First-principles data

Crystal; Space group; Case; Theory; Result
Mn2SiO5; C2/c, #15; -; r²SCAN; magnetic moment per atom 0.0 μB/atom
Zn4As2Se; P42/nmc; -; r²SCAN+rVV10; calculated electronic band gap 0.8 eV
SrNbVO6; P-1, #2; -; r²SCAN; calculated smallest direct gap 3.21 eV
Bi2MnHfS6; Pmn2_1, #31; -; r²SCAN+rVV10; "theoretical density 6.13 g/cm^3; decomposition energy (negative if stable) 34 meV per atom; atomization energy per atom 4.33 eV atom⁻¹"
Ti3Mn2FeN; Fd-3m; -; PBEsol; "modulus of rigidity 124 GPa; modulus of elasticity 315 GPa"
Fe5Ni5Si6; Amm2, #38; -; r²SCAN; average volume per atom 11 Å³ per atom
K3AlSb2; Ibam, #72; -; G0W0 with spin-orbit coupling; calculated electronic band gap 1.9 eV
hexagonal FeInO3; P6_3/mmc, #194; -; r²SCAN+U; calculated smallest direct gap 2.06 eV
La2Ru3Ge; R-3m, #166; (10-11) facet; PBEsol; specific surface energy 1.4 J/m^2
Rb2SrBeH6; Cmc2_1, #36; -; r²SCAN; average volume per atom 19 Å³ per atom
KAgNiF6; F-43m, #216; -; r²SCAN+U; enthalpy of formation -2.0 eV atom⁻¹
MnCoGe; P6_3mc, #186; -; r²SCAN; "modulus of rigidity 61 GPa; modulus of elasticity 158 GPa"